Computed values

| Crystal | Case | Theory | Remark | Isotropic H-1 hyperfine coupling of the atom with the most spin (charge state 0) [MHz] |
|---|---|---|---|---|
| interstitial H near the a-La2O3/a-SiO2 interface | 2.4 Å into the amorphous SiO2 from interface 1, bonded to 1 O at charge +1, bonded to 1 Si at charge -1 | HSE06 hybrid DFT | one site in one model; this method missed its lab check | 1439.9 |
| near-interfacial H_i defect in the a-Al2O3/single-layer MoS2 heterostructure | 5.7 Å into the amorphous Al2O3 from interface 2, bonded to 1 O at charge +1, bonded to 2 Al at charge -1 | HSE06+D3(BJ) | one site in one model; this method missed its lab check | 1164.2 |
| interstitial H near the orthorhombic HfO2(100)/amorphous Al2O3 interface | 3.5 Å into the amorphous Al2O3 from interface 1, bonded to 1 O at charge +1, bonded to 2 Al at charge -1 | HSE06 hybrid DFT | one site in one model; this method missed its lab check | 1062.7 |